Simulation summary

DFT-r2SCAN run on RbZrFeAs2 (I-4m2), spins ferromagnetic (remark: doubtful: it includes the strain energy of another functional's geometry) finished: formation energy = -0.70 eV per atom
DFT-r2SCAN run on orthorhombic IrMoO5 (Amm2), biaxial ε_∥ = -1.2%, (001) plane finished: density of states within about 0.2 eV of the Fermi level = 0.233 states/eV per atom, energy relative to the unstrained cell = 7.371 meV/atom, mean in-plane stress, positive in tension = -7.344 GPa
DFT-r2SCAN run on monoclinic SnSi5C2 (Cm), biaxial ε_∥ = +3%, (001) plane finished: volume = 17.0 Å³ per atom
DFT-r2SCAN run on orthorhombic Ga3PAs2 (Cmc2_1) finished: hole mass (harmonic mean over directions) = 0.193 m_e